| Compound | Symmetry | Case | Functional | Remark | Result |
|---|---|---|---|---|---|
| HfMoO5 | Pmc21 | - | DFT-PBEsol | doubtful | directionally averaged hole effective mass (harmonic mean) 2.499 m_0 |
| Ge5SiP6 | Cm | - | DFT (LDA) | doubtful: the gap is so narrow that the bands may be inverted | directionally averaged hole effective mass (harmonic mean) 0.250 m_0 |
| α-Bi2Se3 | - | free-standing 2D crystal, 3-layer stack | rev-vdW-DF2 | - | directionally averaged hole effective mass (harmonic mean) 4.442 m_0 |
| monoclinic SnHfGeSiO8 | Pm | - | DFT-PBEsol | - | directionally averaged hole effective mass (harmonic mean) 1.714 m_0; shear modulus (VRH average) 118.1 GPa; polycrystalline Young's modulus (Hill) 302.7 GPa; highest Gamma-point phonon wavenumber of the calculated cell 840.7 1/cm; Poisson's ratio ν_H in the Hill approximation 0.282; longitudinal sound velocity v_l (polycrystalline) 7.462 km s⁻¹ |
| CsRbLiInCl6 | F-43m | - | DFT-PBEsol | doubtful | directionally averaged hole effective mass (harmonic mean) 1.317 m_0 |
| tetragonal Zr2SnGeO8 | I-42m | - | DFT-PBEsol | - | directionally averaged hole effective mass (harmonic mean) 2.018 m_0 |
| monoclinic Sn5S9Se | Cm | free-standing 2D crystal, thickness 1 layer | PBE+D3(BJ) | - | directionally averaged hole effective mass (harmonic mean) 0.445 m_0 |
| hexagonal InS | P63/mmc | free-standing 2D crystal, 2-layer stack | DFT (LDA) | - | directionally averaged hole effective mass (harmonic mean) 2.459 m_0 |
| triclinic P2S3 | P-1 | - | DFT (LDA) | - | directionally averaged hole effective mass (harmonic mean) 0.967 m_0 |
| tetragonal Cs3TlSn2Cl12 | P-4m2 | - | r2SCAN+rVV10 | doubtful | directionally averaged hole effective mass (harmonic mean) 1.668 m_0 |
| rhombohedral SnSiC2 | R3m | - | DFT-PBE | - | directionally averaged hole effective mass (harmonic mean) 0.393 m_0; shear modulus (VRH average) 114.6 GPa; polycrystalline Young's modulus (Hill) 277.0 GPa; C11 325.5 GPa; C12 80.67 GPa |
| orthorhombic Mg4Cd4S4Te3Se | Imm2 | - | r2SCAN+rVV10 | - | directionally averaged hole effective mass (harmonic mean) 0.405 m_0 |